Calculations on NO adsorbed on Ru(0001) precovered with 5.9 Cl per nm² (1.02 nm² cell) with RPBE//rev-vdW-DF2 (remark: the same calculation in rev-vdW-DF2 missed its lab check on clean surfaces) yield a chemisorption or physisorption energy (negative if bound) of -2.15 eV and an adsorption energy relative to that on the clean surface (positive = destabilized) of 0.03 eV.

Calculations on the gas-phase abstraction Sc(N(CH3)2)3 + OH → Sc(CH3NCH2)(N(CH3)2)2 + H2O with r2SCAN-D4//ωB97X-D3(BJ) (remark: the same calculation in ωB97M-V missed its lab check on transition metals' reaction enthalpies) yield a reaction enthalpy ΔHr (298 K) of -155.1 kJ/mol.

With r2SCAN on HSE06 geometries, we obtain for the Cl-Al pair (ClC–AlSi) in 4H-SiC (4H polytype, charge -1, spin 1/2, on the hexagonal site of C and the quasi-cubic site of Si, about C1 symmetry, nucleus: C with 4 Si at 1.84 to 1.90 Å, 1.84 Å from the atom with the most spin) (remark: in a test radical the isotropic part was over 25% off the all-electron value) an isotropic ¹³C hyperfine coupling constant of 37.0 MHz and a ¹³C anisotropic hyperfine parameter b (A∥ = a + 2b) of 1.91 MHz.

With PBEsol on r2SCAN geometries, we obtain for Ge diffusion via vacancies in ZrB2 in P6/mmm, hexagonal (on Zr's site, paired with a vacancy of Zr) (remark: not checked against measurements; activation energies built on it missed their lab check) a migration energy in the (001) plane of 4.59 eV, an upper-bound activation energy for migration in three dimensions of 8.46 eV and a highest saddle-point energy for solute jumps, relative to the most stable solute–vacancy pair of 4.59 eV.

With r²SCAN, we obtain for substitutional O on the F site (OF) in fluorite CaF2 (net spin 1 μB at charge +2 and 0 μB at charge +1) (remark: one charge would lose its carrier to a band) a ΔQ (+2/+1) of 4.00 amu^½ Å and a largest shift in atomic position between the relaxed +2 and +1 charge states of 0.38 angstrom.

Calculations on the N-Ga pair (NO–GaAl) in theta-Al2O3 (in its lowest form at each charge) with HSE06 (remark: not checked against measurements) yield a ΔE^f (q = +1, EF = Ev, hydrostatic, ΔV/V0 = -1.5%) of 118 meV, a ΔE^f (q = +1, EF = Ev, hydrostatic, ΔV/V0 = +1.5%) of -115 meV, a formation energy at -2% (001) biaxial strain relative to the unstrained crystal, charge state +1, Fermi level at the valence band maximum of 537 meV, a formation energy at +2% (001) biaxial strain relative to the unstrained crystal, charge state +1, Fermi level at the valence band maximum of -515 meV, a formation energy relative to the unstrained crystal at -1% strain under [100] uniaxial stress, charge +1, Fermi energy at the valence band edge of 146 meV and a formation energy relative to the unstrained crystal at +1% strain under [100] uniaxial stress, charge +1, Fermi energy at the valence band edge of -143 meV.

Calculations on the band of the O-H stretch of weakly hydrogen-bonded OH bonded to Si (one mode per cell) at the reacting site before the step O-HfCl3* + NH3 → O-HfCl2(NH2)* + HCl (earlier: HfCl4 binds at O-H and loses Cl as HCl) on α-cristobalite SiO2(101) with 4.9 single silanols per nm² (1.6 nm² cell) with r2SCAN+rVV10 (remark: not checked against measurements) yield an out-of-plane IR intensity per cell of 2.7 km/mol.

With ωB97M-V/SMD//B3LYP-D4, we obtain for the second transition state in the aqueous oxidation of the Si-H bond of SiH-H on an edge of a ten-atom cage cut from silicon and capped with H, as on a (100) face (a cluster model of silicon) by H2O2 with F⁻ (3 further explicit waters, etchant at 1 mol/L, its parts already together, multistep oxidation; at this point: H-O forms, Si-H breaks, O-O breaks and H transfer) a Wiberg index of the scissile Si–H bond to the leaving group of 0.66, an IAO partial charge of the central Si of 0.58 e and an IAO-derived partial atomic charge on the H being displaced of -0.11 e.